DFT results

Task: estimate the ωB97M-V/SMD//B3LYP-D4 result for the second transition state in the aqueous cleavage of the Si-N bond of Si(OH)-NH at a corner of the cage Si4(NH)6, whose other corners bear H (a cluster model of silicon nitride) by OH⁻ (3 further explicit waters, etchant at 1 mol/L, associative path; at this point: Si-N breaks and 2 H transfers).
Answer: Wiberg bond order between the central Si and the leaving N 0.45, partial charge on the central Si from IAO population analysis 1.73 e and IAO-derived partial atomic charge on the N being displaced -1.08 e

Q: What does hybrid DFT (HSE06) give for polar orthorhombic (Pca2_1) ZrO₂, Gd on 6.25% of cation sites, Sc on 6.25% of cation sites, compensating O vacancies on 3.12% of O sites (zero stress, single Zr₂₈Gd₂Sc₂O₆₂ SQS, single domain, axis 1 ∥ long axis, axis 3 ∥ P (fluorite reference)) (remark: not checked against measurements; a more distorted form of the stress-free polar phase is lower)?
A: The stiffness matrix element C44 is 73 GPa, the stiffness matrix element C55 is 62 GPa and the stiffness matrix element C66 is 94 GPa.

Task: estimate the r2SCAN+rVV10 result for wz-GaN:Sr,Ge with 12.5% Sr and 12.5% Ge as percentages of all cation sites (zero stress, one Ga₃₆Sr₆Ge₆N₄₈ special quasirandom structure (SQS)).
Answer: mean net Bader charge of Ga 1.64 e, mean net Bader charge of Ge 2.03 e, mean net Bader charge of Sr 1.43 e and mean net Bader charge of N -1.66 e

Q: What does BEEF-vdW on rev-vdW-DF2 geometries give for an ordered monolayer of the aminosilane C15H35NSi (O-H* + R-SiMe2(NMe2) → O-SiMe2R* + HNMe2, R = undecyl) on OH-covered (0001) face of α-Al₂O₃ bearing 15.3 bridging OH groups per square nanometre (areal density 2.04 nm⁻², 2-molecule supercell) (remark: this kind of calculation missed its lab check; such changes were mostly too negative)?
A: The ΔΦ (vacuum level shift, no band bending) is 0.30 eV.

Task: estimate the ωB97X-D3(BJ) result for gaseous MoCpBr⁺ (quartet, cation of: bromo(cyclopentadienyl)molybdenum).
Answer: molybdenum–carbon distance (centre to ligand) 2.286 Å, distance between Mo and Br 2.357 Å and angle between the Mo–Br bond and the Mo–Cp centroid vector 179 deg

Task: estimate the LAK on r2SCAN geometries result for an O atom (bonded to 2 Ga and 1 Zn; 2.94 Å from the defect) at an O vacancy (charge 0; the missing O was bonded to 1 Ga and 3 Zn; nearest metals Zn at 1.5 Å, Ga at 1.5 Å, Zn at 2.0 Å, Zn at 2.3 Å and Zn at 3.4 Å) in amorphous In-Ga-Zn oxide (In:Ga:Zn = 1:3:6) (remark: such values missed their lab check; a learned potential made the glass).
Answer: electric quadrupole coupling constant C_Q of the O-17 nucleus 5.40 MHz

Q: What does PBEsol on HSE06 geometries give for a vacancy of O next to a vacancy of O in HfSiO4 (I41/amd) (charge +1, spin 1/2, about C2v symmetry, nucleus: Si with 4 O at 1.62 to 1.65 Å, 5.43 Å from the atom with the most spin, mean of 2 alike) (remark: the isotropic part lacks core polarization)?
A: The isotropic hyperfine interaction with the ²⁹Si nucleus is -13.4 MHz and the ²⁹Si anisotropic hyperfine parameter b (with A∥ = a + 2b) is -0.47 MHz.

Q: What does hybrid DFT (HSE06) give for Ge-doped wurtzite GaN with Ge on 12.5% of cation sites and charge-compensating vacancies on 4.17% of cation sites (zero stress, one Ga₄₀Ge₆N₄₈ special quasirandom structure (SQS)) (remark: this method missed its lab check)?
A: The calculated band gap Eg (counting any defect levels) is 2.15 eV.

Q: What does DFT (LDA) give for Y/F co-substituted polar orthorhombic HfO₂, Y at 6.25% of the cation sublattice and F at 3.12% of the anion sublattice (0 GPa, one Hf₃₀Y₂O₆₂F₂ quasirandom supercell, spatially uniform +P to −P switching, cross-plane oxygen motion through Pbcm) (remark: the same calculation in r2SCAN+rVV10 missed its lab check; real films switch at far lower fields)?
A: The ideal coercive field from the steepest point of the switching energy profile, forward is 20.4 MV/cm and the intrinsic Ec from the steepest slope of the path (backward) is 20.9 MV/cm.

Task: estimate the DFT-PBEsol result for substitutional Zr (Zr(Mo)) in Mo (molybdenum) (Im-3m, No. 229) (remark: this method missed its lab check).
Answer: hydrostatic strain-induced shift in formation energy at ΔV/V = -1.5% 115 meV, hydrostatic strain-induced shift in formation energy at ΔV/V = +1.5% -116 meV, formation energy shift under -2% in-plane biaxial strain on (110) 167 meV, formation energy shift under +2% in-plane biaxial strain on (110) -167 meV, ΔE^f (σ ∥ [100], ε = -1%) 38 meV and ΔE^f (σ ∥ [100], ε = +1%) -37 meV

Q: What does ωB97M-V//r2SCAN+rVV10 give for the reaction Hf* + 4 F* + 4 Al(CH3)3(g) → Hf vacancy + Hf(CH3)4(g) + 4 AlF(CH3)2(g) at a top Hf atom (originally bonded to 5 F and 1 O) on amorphous HfO₂ with 6.7 F/nm² (surface unit cell of 1.19 nm²) (remark: r2SCAN+rVV10 missed its lab check on which materials etch; one patch of a glass that a learned potential made; the surface is metastable, as it has a lower form)?
A: The total reaction energy per atom removed is 5.61 eV.

Task: estimate the r2SCAN+rVV10 result for La-doped wurtzite Al₀.₆₇Sc₀.₃₃N with La on 8.33% of cation sites ((0001) film, biaxial strain ε = +2%, one Al₂₈Sc₁₆La₄N₄₈ quasirandom cell, no domain walls) (remark: not checked against measurements).
Answer: stiffness matrix element C11 240 GPa, stiffness matrix element C12 127 GPa, stiffness matrix element C13 122 GPa, stiffness matrix element C33 179 GPa and stiffness matrix element C44 92 GPa

Q: What does DFT (r2SCAN) give for a Zn atom (bonded to 4 O; 3.66 Å from the defect) at interstitial H (charge +1; as a hydroxyl; nearest metals Zn at 2.3 Å, In at 2.6 Å, In at 2.8 Å, In at 2.9 Å and Zn at 3.2 Å) in amorphous In-Zn-O with In:Zn = 1:2 (remark: not checked against measurements; a learned potential made the glass; without the cell's charged background, about 0.2 eV higher per unit of positive charge; with the core hole its sign may differ)?
A: The initial-state contribution to the Zn 1s binding energy shift from the average over Zn atoms in the defect-free film is 0.04 eV and the Zn 1s BE shift (initial state only, same atom, defective minus pristine) is 0.02 eV.

Q: What does DFT (r2SCAN) give for GaPt (P2₁3, No. 198) (geometry optimized at the r²SCAN level)?
A: The ρ₀λ product (constant mean free path approximation) is 26.1 ×10⁻¹⁶ Ω m².

Task: estimate the r2SCAN+rVV10 on r2SCAN geometries result for an additional aluminum atom in the amorphous ZrO₂ matrix (electron chemical potential at midgap) (remark: not checked against measurements; a learned potential made the glass).
Answer: charge state with the lowest formation energy 3 e

Q: What does DFT-PBEsol give for wz-Al₀.₇₅Sc₀.₂₅N:Ca,Hf with 2.08% Ca and 2.08% Hf as percentages of all cation sites (no applied stress, one SQS realization with cell contents Al₃₄Sc₁₂HfCaN₄₈, uniformly poled (one domain)) (remark: not checked against measurements)?
A: The 33 component of the piezoelectric stress tensor e is 2.36 C m⁻², the 31 component of the piezoelectric stress tensor e is -0.72 C m⁻², the 15 component of the piezoelectric stress tensor e is -0.30 C m⁻² and the effective piezoelectric stress coefficient e31,f of a clamped film is -2.11 C m⁻².

Q: What does DFT (r2SCAN) give for Ga-doped Si (Fd-3m, 2.3×10²⁰ cm⁻³, 0.463 at.% substitutional Ga) (non-SOC calculation, ordered array of neutral impurities, host at its undoped r2SCAN lattice constants) (remark: the same calculation in HSE06 missed its lab check)?
A: The calculated change in the gap between the host-like VBM and CBM on doping is -0.035 eV.

Q: What does ωB97M-V/C-PCM//B3LYP-D4 give for the aqueous cleavage of the Hf-N bond of Hf(NH2)3-NHHf(NH2)3 (a cluster model of a nitrogen-rich nitride of Hf) by water (model with 3 extra explicit waters, bond hydrolysis in pure water) (remark: this method missed its lab check; the change with temperature is unreliable; the metal has fewer neighbors than in many solids, so may react far more easily than its film; the metal may hold too few waters; ωB97M-V's barriers on metals are below measured ones; forms with a further bridge, which can be much lower, were left out)?
A: The log10 of the reaction rate per bond in 1/s from the Eyring equation for pure water at 80 °C is 3.2 and the log10 of the reaction rate per bond in 1/s from the Eyring equation for pure water at 160 °C is 4.9.

Q: What does LAK on r2SCAN geometries give for a Ga atom (bonded to 4 O at 1.82 to 1.90 Å) in low-density amorphous InGaZnO₄ (5.24 g/cm³) (non-defective cell, melt-quench realization 6) (remark: such values missed their lab check; a learned potential made the glass)?
A: The nuclear quadrupole coupling constant C_Q of ⁷¹Ga is -18.8 MHz.

Task: estimate the rev-vdW-DF2 on r2SCAN+rVV10 geometries result for the reaction Si-O + HBr → Si-Br + H-O of one molecule with one Si-O bond in organosilicate glass (SiCOH) with 25% of its bridges as Si-CH₂-Si (Si₃₂C₁₆O₄₈H₃₂ model) (one representative site, d(Si–O) = 1.62 Å, ∠Si–O–Si = 144°, attacked Si bound to 4 O, leaving O to 2 Si) (remark: not checked against measurements; the glass is a bond-switching model).
Answer: initial-state energy (molecule next to the bond) referenced to the free gas and the bare glass 0.31 eV

Task: estimate the HSE06-D3//r2SCAN+rVV10 result for SiH₄ on Si₀.₅Ge₀.₅(100)-(2×1):H, one H on every dimer atom (non-dissociative adsorption, θ = 0.82 nm⁻²) (remark: not checked against measurements; one random arrangement of the alloy).
Answer: binding energy to the surface (negative if bound) -0.31 eV

Task: estimate the scalar-relativistic CCSD(T) result for a two-atom system of uncharged B and Mg in free space (lowest-energy state found, zero impact parameter, as a function of c.m. collision energy) (remark: not checked against measurements).
Answer: classical turning point at 1000 eV 0.2474 Å and classical turning point at 3000 eV 0.133 Å

Task: estimate the B2GP-PLYP-D3(BJ)//ωB97X-D3(BJ) result for gaseous Co(PF3)2⁻ (singlet, anion of: bis(trifluorophosphine)cobalt) (remark: a ground state's spin is unsure).
Answer: ΔE_elec(triplet − singlet) -0.95 eV

Task: estimate the LAK + Landauer transport result for Al at the Σ3 (112)[1-10] symmetric tilt grain boundary in fcc Rh (substituting for Rh, 5.65 solute atoms per nm²) (remark: the same calculation in r2SCAN missed its lab check on pure metals' clean boundaries; may not be converged).
Answer: solute-induced increase in specific grain boundary resistance 0.234 fΩ m², area-normalized resistance 0.582 fΩ m², mean reflection coefficient for electrons 57.6 % and Landauer G/A 0.9901 ×10¹⁵ S/m²